* AuBiTe (C2/c): PET-OMAD-S (machine-learned potential) (remark: doubtful: it relaxed to a cell whose proportions differ from the given one's by over 8%) wavenumber of the lowest-lying optical phonon at the Brillouin zone centre (negative if imaginary) 21.06 cm⁻¹
* tetragonal Al$_{5}$CuPtCo (P4mm): DFT (PBEsol) (remark: doubtful: two programs disagree under PBEsol) n at 193 nm 1.186
* tetragonal Ag$_{4}$Cu$_{4}$Ni (I4/mmm): DFT (PBEsol) atomic volume 13.6 Å^3/atom
* α-V$_{2}$O$_{5}$ (Pmmn): MVS energy at which optical absorption first reaches 10 per micrometre 2.863 eV, optical reflectivity at a wavelength of 589 nm 18.41 %, n at 589 nm 2.503, extinction coefficient at 589 nm 0.000, n at 193 nm 2.101, extinction coefficient at 193 nm 1.275; vs measured: refractive index 2.42